Calculated properties

Mg2PdAl3 [P63/mmc] | DFT (r2SCAN) | modulus of the palladium nuclear quadrupole coupling e²Qq/h: 71.9 MHz | maximum palladium nuclear quadrupole resonance (NQR) frequency: 21.6 MHz | Al-site V_zz: 1.20 ×10²¹ V/m² | EFG asymmetry parameter η at the Al site: 0.12 | modulus of the aluminum nuclear quadrupole coupling e²Qq/h: 4.24 MHz | maximum aluminum nuclear quadrupole resonance (NQR) frequency: 1.27 MHz
TlUH₂Cl₈ [No. 2] | r²SCAN+rVV10 shifted to the HSE06 gap | n(0): 1.77 | ε_∞: 3.12 | optical constant n at 589 nm: 1.81 | zero-frequency electronic birefringence Δn(0): 0.091 | double refraction for 589 nm light: 0.100 | V-number: 27
Rh₃Zn₅ [No. 65] | DFT (r2SCAN) | ε″ (interband, 0.5 eV): 41 | ε″ (interband, 0.75 eV): 37 | ε″ (interband, 1 eV): 40 | ε″ (interband, 1.25 eV): 36 | ε″ (interband, 1.5 eV): 26 | ε″ (interband, 2 eV): 21
Sr3LaY2Te6 [C2/m] | r²SCAN+rVV10 | La 5d orbital occupancy per atom: 2.3 | La 4f orbital occupancy per atom: 0.2 | La 4f-band center vs. E_F (occupied states): -2.55 eV | Y 4d orbital occupancy per atom: 2.1 | Te 5s orbital occupancy per atom: 1.7 | Te 5s-band center vs. E_F (occupied states): -12.43 eV